First-principles data

According to DFT-r2SCAN, InIrCa2N in P4/mmm has a spectral reflectance R(λ) at 450 nm of 56 %, a spectral reflectance R(λ) at 550 nm of 60 %, a spectral reflectance R(λ) at 633 nm of 60 % and a spectral reflectance R(λ) at 650 nm of 61 %. According to r2SCAN+rVV10, NbAsO4 in P-1 has a Pugh's ductility index (B/G) of 1.53, a longitudinal acoustic velocity of 4.46 km/s, a S-wave velocity V_S of 2.63 km/s, an average sound speed v_avg of 2.92 km/s, a Debye temperature T_D of 364 K and a κ_L,min of 0.95 W m-1 K-1. At the DFT-r2SCAN level, Zn4Ca3Sr in P4/mmm shows a magnitude of e²qQ/h at the Zn site of 2.10 MHz and a highest Zn NQR frequency of 0.589 MHz. According to DFT-r2SCAN, AuPt2Ca6 in Immm has a stiffness coefficient c44 of 9.2 GPa, a stiffness coefficient c55 of 35.1 GPa and a stiffness coefficient c66 of 8.8 GPa. According to DFT-r2SCAN, Ir3Co in P63/mmc has a ΔH_f of 0.05 eV per atom. At the DFT-r2SCAN level, Zn7Cu5La in Imm2 shows a small-sphere absorption in water over the 400–700 nm range of 19 μm²/μm³ and a small-sphere absorption in water over the 700–1350 nm range of 3.6 μm²/μm³. According to DFT-r2SCAN, RhU2C2 in I4/mmm has a spectral reflectance R(λ) at 450 nm of 50 %, a spectral reflectance R(λ) at 550 nm of 49 %, a spectral reflectance R(λ) at 633 nm of 51 % and a spectral reflectance R(λ) at 650 nm of 52 %. According to DFT-r2SCAN, CoCu2Ba2O2S2 in I4/mmm has a m* of holes parallel to the (001) plane of 1.0 m_0 and a m_h* (∥ c) of 26 m_0.